According to r2SCAN+SOC, VTaHf (space group Imma) has a density of states within about 0.2 eV of the Fermi level of 1.977 states/eV per atom.
According to vdW-DF-cx, VAgBaRbSe₄ (space group I4̄) has a density of states within about 0.2 eV of the Fermi level of 0.453 states/eV per atom, a spin polarisation near the Fermi level of 99.96 % and a largest spin moment on one atom of 1.031 μB.
At the HSE level, Hf2ZnN (space group P63/mmc) (at 4.5 GPa) shows a density of states within about 0.2 eV of the Fermi level of 0.269 states/eV per atom.
At the GGA-PBEsol level, Ti4C3 (space group C2/m) (on the lattice of V4C3) shows a density of states within about 0.2 eV of the Fermi level of 0.299 states/eV per atom.
According to MS2, TiCu₃ (space group Fm3̄m) has a density of states within about 0.2 eV of the Fermi level of 0.702 states/eV per atom and a mean Fermi velocity of 3.543 10⁵ m/s.
According to TPSS, AlRu₇ (space group Fmm2) has a density of states within about 0.2 eV of the Fermi level of 0.943 states/eV per atom.
According to GGA-PBEsol, Au3Cu (space group Cmmm) has a density of states within about 0.2 eV of the Fermi level of 0.297 states/eV per atom, a mean Fermi velocity of 10.73 10⁵ m/s, a Drude plasma energy (mean over directions) of 8.268 eV and a resistivity times mean free path, ρλ (mean over directions) of 8.782 10⁻¹⁶ Ω m².
According to r²SCAN, AuPdBa₂P₂ (space group P6̄m2) (remark: doubtful: the average over energy may be far from the value at the Fermi level itself, and can even change the other way) has a density of states within about 0.2 eV of the Fermi level of 0.192 states/eV per atom.